Computed values

ordered CdSn0.5Si0.5P2 (I-4) was studied in r2SCAN meta-GGA, where its ordinary refractive index equals 3.175 and its n_c equals 3.180.

Within r2SCAN meta-GGA, BaAl2SiS6 (P1) is found to have a refractive index for light polarized at θ = 36° from z and φ = −129° from x of 2.130, a refractive index for light polarized at θ = 89° from z and φ = −38° from x of 2.155 and a refractive index for light polarized at θ = 54° from z and φ = 52° from x of 2.182.